Ir2MoIn (P4/mmm) was studied in r2SCAN, where its DOS at E_F equals 0.47 per eV per atom.